Computed values

(110) FeCo₄ surface (I4/m, No. 87), d_slab = 13.2 Å by DFT-PBEsol → electron work function 4.51 eV
In2Ga3AsSb4 (R3m), (11-20) surface, 8.8 Å film by HSEsol → ionization energy 5.01 eV
BaNiGa2 (Cmcm), (001) surface, 7.1 Å film by DFT-HSE06 → electron work function 3.27 eV
Sc₄Zr₂Al₂SiC (I4/mmm, No. 139) by GAM → cell volume per atom 20.2 A^3/atom
MgZn7S5Se3 (P3m1), neutral S-on-Se antisite (site 3 of 3), 48-atom cell, from the pure elements by DFT (LDA) (remark: doubtful: it includes the strain energy of another functional's geometry) → formation energy E_f -0.68 eV
(11-20) Al₅P₂As₂Sb surface (R3m, No. 160), d_slab = 4.0 Å by DFT-PBEsol → specific surface energy 0.63 J/m^2
BaGa2Si2 (Cmcm) by DFT-r2SCAN → unit-cell parameter a 4.282 angstrom, b 10.74 angstrom, cell length c 9.972 angstrom, D_calc 4.821 g cm⁻³, average nearest-neighbor distance ⟨d_NN⟩ 2.630 angstrom, closest atom–atom distance 2.413 angstrom
HfTi2O (Cmmm), (100) surface, 4.6 Å film by SCAN+rVV10 → theoretical E_gap 0.00 eV
Y2CI2 (P-3m1) by rVV10 → electron effective mass 0.44 m0
(100) Ba₂HfSe₄ surface (I4/mmm, No. 139), d_slab = 12.8 Å by HISS (remark: doubtful: it includes the strain energy of another functional's geometry) → specific surface energy 0.43 J/m^2
Rh5Zn (P4/mmm), (101) surface, 10.5 Å film by DFT-HSE06 → theoretical E_gap 0.00 eV
(010) ZrTi₂SiO₈ surface (Cmmm, No. 65), d_slab = 9.7 Å by DFT-HSE06 → CBM depth below vacuum 4.99 eV
Ba₄GeBr₄ (C2/m, No. 12), neutral point defect Ge_Br (5-fold site), 27-atom supercell, elemental reference states by TM (remark: doubtful: it includes the strain energy of another functional's geometry) → formation energy E_f 4.63 eV
Pt8SeS7 (P1) by DFT-PBEsol → energy of mixing ΔE_mix (reference states: PtS and PtSe, both in space group P42/m) 6.237 meV atom⁻¹
MnFe2Co2 (P3m1) by DFT-r2SCAN → unit-cell parameter a 2.565 angstrom, cell length c 21.17 angstrom
(001) alpha-NaVO₃ surface, d_slab = 11.1 Å by DFT-r2SCAN → CBM depth below vacuum 3.77 eV
ZrTa₂C₃ (I4/mmm, No. 139) by DFT-PBEsol → near-Fermi-level density of states (DOS, window half-width ≈ 0.4 eV) 0.299 states/eV per atom
(101) RhPdBi₄ surface (P4/mmm, No. 123), d_slab = 3.9 Å by DFT (LDA) (remark: doubtful: the k-mesh, or the interpolation on it, may be too coarse) → near-Fermi-level density of states (DOS, window half-width ≈ 0.2 eV) 0.528 states/eV per atom
CaHSBr (P6₃mc, No. 186), point defect Se_Br, 1/18 substitution by B3LYP → theoretical width of the largest electronic gap close to E_F 3.063 eV, theoretical E_LUMO − E_HOMO 2.045 eV, total spin moment per cell 1 μB
SrV₂P₄O₁₄ (P-1, No. 2), point defect N_P (site 1 of 2), 1/8 substitution by DFT-HSE06 → theoretical E_LUMO − E_HOMO 1.829 eV, total spin moment per cell 8 μB, maximum spin magnetic moment on a single atom 1.636 μB
Au8CuGe2 (C2/m) by DFT (LDA) → theoretical E_gap 0.00 eV
(100) Pb₂HfRuO₆ surface (I4/m, No. 87), d_slab = 11.3 Å by TM (remark: doubtful: the cell may not be fully relaxed) → electron work function 4.59 eV
NaLa₂FeO₆ (R-3, No. 148), point defect Mn_Fe, 1/4 substitution by r2SCAN+rVV10 → total spin moment per cell 11 μB, maximum spin magnetic moment on a single atom 2.478 μB
Zr₄PtSi (P4/mcc, No. 124) by DFT-HSE06 (remark: doubtful: it includes the strain energy of another functional's geometry) → E_form -0.83 eV per atom
(010) NiIn₂ surface (Fddd, No. 70), d_slab = 4.7 Å by DFT-PBEsol → specific surface energy 0.97 J/m^2
Ta₂Co₂AlSb (I-42d, No. 122) by optPBE-vdW → theoretical direct gap E_g,dir 0.883 eV
Ba₂Sn₂S₅O (I4/mmm, No. 139) by AM05 → E_form -1.23 eV per atom
RbKC₂ (Pnma, No. 62), point defect Cs_Rb, 1/8 substitution by SCAN+rVV10 → theoretical width of the largest electronic gap close to E_F 4.016 eV, theoretical E_LUMO − E_HOMO 4.016 eV
CaMgAgGa (F-43m, No. 216), point defect Cd_Ag, 1/8 substitution by r2SCAN+SOC (remark: doubtful: it includes the strain energy of another functional's geometry) → substitution energy -0.15 eV
SrAg₂In₅ (Immm, No. 71) by DFT-HSE06 → near-Fermi-level density of states (DOS, window half-width ≈ 0.2 eV) 0.275 states/eV per atom
trigonal GeSb₄Te₇, point defect Ni_Ge, 1/4 substitution by DFT-r2SCAN → total spin moment per cell 2 μB, maximum spin magnetic moment on a single atom 1.206 μB
SrPd₂In (R-3m, No. 166), neutral point defect Srᵢ, calculated in a cell of 32 atoms by BEEF-vdW → near-Fermi-level density of states (DOS, window half-width ≈ 0.4 eV) 0.479 states/eV per atom